Computed values

| Formula | Symmetry | System | Method | Mean distance to the nearest neighbour [Å] | Distance between the film's outermost nuclei [Å] | Shortest distance between two atoms [Å] |
|---|---|---|---|---|---|---|
| K2PtSb2 | Cmcm | (100) surface, 13.8 Å film | HSE06 hybrid DFT | 2.956 | 13.05 | 2.646 |